Calculated properties

| Compound | Space group | Case | Functional | Remark | Result | observed |
|---|---|---|---|---|---|---|
| MgCd<sub>2</sub>ZnTe<sub>4</sub> | Pmm2 | - | HSE12 | - | calculated E<sub>g</sub> 2.3 eV | - |
| LaAg<sub>2</sub>Au<sub>2</sub>In | Imm2 | - | GGA-PBEsol | - | K<sub>0</sub> 104 GPa | - |
| MgPt2Ga | P4/mmm | - | HSE06 | - | K<sub>0</sub> 169 GPa | - |
| La2AlGaO6 | R-3 | - | vdW-DF3-opt2 | - | cell volume per atom 11 Å³ per atom | - |
| CsNa<sub>2</sub>Bi | R-3m | - | r²SCAN | - | cell volume per atom 41 Å³ per atom | - |
| La<sub>2</sub>Co<sub>2</sub>PbSi | P4mm | with the lattice vectors of La<sub>2</sub>Co<sub>2</sub>GeSi | PBEsol+SOC | - | density of states N(E) averaged over approximately E<sub>F</sub> ± 0.2 eV 0.622 states/eV per atom; largest atomic spin magnetic moment 0.420 μB; highest atom-resolved orbital moment m<sub>L</sub> in absolute value 0.030 μB | - |
| ZrPb | Cmcm | - | PET-OMat-S (machine-learned potential) | without LO-TO splitting | ω<sub>max</sub>(Γ) 178 cm-1 | - |
| Ti<sub>3</sub>IrPdIn<sub>3</sub> | P-6 | - | HSE06 | - | density of states N(E) averaged over approximately E<sub>F</sub> ± 0.2 eV 0.438 states/eV per atom | - |
| Si<sub>2</sub>Se<sub>3</sub>S | C2 | - | HSE06 | doubtful: it includes the strain energy of another functional's geometry | alloy formation enthalpy from the I-42d parent compounds SiS<sub>2</sub> and SiSe<sub>2</sub> 5.069 meV per atom | - |
| MnFePt | Imm2 | - | optB88-vdW | not the ground state | density of states N(E) averaged over approximately E<sub>F</sub> ± 0.2 eV 1.328 states/eV per atom; average Fermi velocity 2.769 10⁵ m/s; spin polarisation of the electronic states near the Fermi level 16.65 %; largest atomic spin magnetic moment 2.868 μB | - |
| SrMgAl<sub>2</sub> | R3m | - | SevenNet-l3i5 (machine-learned potential) | - | enthalpy of formation -0.2 eV atom⁻¹ | - |
| R-Nb<sub>2</sub>O<sub>5</sub> | C2/m | uniaxial ε_[001] = -3%, ε<sub>⊥</sub> = 0 | GGA-PBEsol | without LO-TO splitting | ω<sub>max</sub>(Γ) 829 cm-1 | unstrained Nb2O5 (N, C2/m): highest zone-centre phonon = 995 cm⁻¹ (298 K) |
| ordered chalcopyrite ZnSnP<sub>2</sub> | - | - | PET-OMat-S (machine-learned potential) | - | cell volume per atom 23 Å³ per atom | - |
| In<sub>2</sub>TeS | Pmn2<sub>1</sub> | +2% strain applied along the [001] axis | PET-OMat-S (machine-learned potential) | - | E<sub>strain</sub> 2.062 meV per atom; uniaxial normal stress (compression negative) 1.104 GPa | - |
| CaPbWO6 | P312 | - | r²SCAN | - | m<sub>h</sub>* (harmonic average over directions) 4.029 m_e | - |
| Ag<sub>2</sub>ZnSiO<sub>4</sub> | I-42m | - | r²SCAN | - | lowest optical phonon frequency at Γ (imaginary shown as negative) 23.63 cm-1 | - |
| Ca<sub>4</sub>MgTe<sub>5</sub> | Immm | - | MS-PBEl | - | cell volume per atom 32 Å³ per atom | - |
| KIrS2 | R3m | - | HSE06 | - | unit cell dimension a 3.679 angstrom; c 20.55 angstrom; crystallographic density D<sub>x</sub> 6.108 g/cm³; mean nearest-neighbour distance 2.575 angstrom; shortest center-to-vertex distance in the K coordination polyhedron 3.096 angstrom; distance from K to its farthest first-shell neighbor 3.980 angstrom | - |
| W<sub>2</sub>V<sub>2</sub>SSe<sub>7</sub> | P3m1 | - | HISS | - | magnetic moment 0.2 Bohr magnetons per atom | - |
| wurtzite GaAs | P6<sub>3</sub>mc | - | HSE06 | - | lowest optical phonon frequency at Γ (imaginary shown as negative) 61.20 cm-1 | - |
| Ga2NP | R3m | +3% biaxial strain in the (0001) plane, other dimensions held | LDA | - | calculated E<sub>g</sub> 0.0 eV | - |
| RbGaGeBrCl<sub>5</sub> | P1 | - | GGA-PBEsol | - | lowest optical phonon frequency at Γ (imaginary shown as negative) 30.89 cm-1; average ε<sub>∞</sub> 3.293; directionally averaged long-wavelength refractive index 1.815 | - |
| KMg<sub>4</sub>Sb<sub>3</sub> | P4/mmm | - | r²SCAN | - | CBM effective mass 0.40 m_e | - |
| CaGaN | P4/nmm | - | r²SCAN | - | enthalpy of formation -0.9 eV atom⁻¹ | - |